Simulation summary

With SevenNet-0 (machine-learned potential), we obtain for hexagonal W6CoNi3Al6 in No. 174 a highest zone-centre vibration of the computed cell of 345.1 cm⁻¹.

With HSE06, we obtain for orthorhombic MgCd2Cu in No. 69 a calculated band gap of 0.00 eV.

Calculations on tetragonal Ni5SbGe2S8 in No. 111 (middle dopant pair) with SevenNet-0 (machine-learned potential) yield an interaction energy of the pair (negative for attraction) of -0.541 eV.

Calculations on hexagonal Mg3La3Pt2Pd(10-10) surface in No. 189 (19.8 Å thin film) with HSEsol (remark: doubtful: it includes the strain energy of another functional's geometry) yield a surface energy of 1.11 J/m2.